When the (112) surface of TaS (space group I41md) is calculated with r²SCAN+rVV10, the γ_surf is 1.22 J m-2.